First-principles data

With rev-vdW-DF2, we obtain for a substitutional molybdenum impurity on a host site 0.7 Å below the stepped (211) face of iridium a height of Mo above the clean surface's top atoms of -0.72 Å, a displacement of Mo from the lattice site of 0.04 Å, a distance from Mo to the nearest Ir of 2.61 Å, a Bader charge of Mo of 1.03 e and a largest displacement of a host atom of 0.05 Å.